First-principles data

## Nb$_{2}$Ni$_{3}$ [C2/m]
HSE06 results
theoretical band gap: 0.00 eV

## Al$_{2}$S$_{3}$ [R$\bar{3}$], Ge$_{Al}$ (site 2 of 3), 1 in 16
DD-r2SCANH results
theoretical widest gap near the Fermi level: 1.208 eV
net spin moment of the cell: 1 μB
largest spin moment on one atom: 0.230 μB
measured: undoped Al2S3 (P61): band gap 4.1 eV

## NbSSe$_{7}$W$_{3}$ [Pm], neutral V$_{Se}$ (site 2 of 7), 24-atom cell, from the pure elements
optB88-vdW results
remark: doubtful: it includes the strain energy of another functional's geometry
defect formation energy: 3.06 eV

## FeNi$_{2}$O$_{6}$Ta [R3], S$_{O}$ (site 1 of 2), 1 in 24
HSE06 results
theoretical widest gap near the Fermi level: 2.631 eV
theoretical gap between filled and empty levels: 2.631 eV
net spin moment of the cell: 20 μB
largest spin moment on one atom: 4.113 μB

## BaCl$_{2}$H$_{2}$O$_{7}$ [C2/c], Se$_{Cl}$, 1 in 4
HSE06 results
theoretical widest gap near the Fermi level: 4.710 eV
theoretical gap between filled and empty levels: 2.228 eV
net spin moment of the cell: 1 μB
largest spin moment on one atom: 0.209 μB

## Ag$_{3}$F$_{12}$Sb [P$\bar{1}$], neutral V$_{F}$ (site 1 of 6), 32-atom cell
PBEsol results
net spin moment of the cell: 1 μB
largest spin moment on one atom: 0.388 μB

## CuNi$_{3}$(11$\bar{2}$0) slab [R$\bar{3}$m], 3.7 Å film
r2SCAN results
work function: 4.35 eV

## CaCuGa$_{2}$Pd [I$\bar{4}$m2]
HSE06 results
remark: doubtful: it includes the strain energy of another functional's geometry
energy of formation: -0.55 eV/atom

## AuGaZn$_{4}$ [P4/mmm], Ge$_{Ga}$, 1 in 4
r2SCAN results
remark: doubtful
substitution energy: 0.45 eV

## AlC$_{3}$Ta$_{2}$Ti$_{2}$ [P3m1], O$_{C}$ (site 4 of 6), 16.7% O
WC results
density of states within about 0.4 eV of the Fermi level: 0.354 states/eV per atom

## B$_{5}$CGa$_{6}$Nb$_{12}$ [P$\bar{3}$1m]
SevenNet-l3i5 (machine-learned potential) results
energy of formation: -0.52 eV/atom

## Ga$_{12}$TiY$_{3}$ [P4/mmm], neutral V$_{Ga}$ (site 2 of 5), 32-atom cell, from the pure elements
PBEsol results
remark: doubtful
defect formation energy: 0.66 eV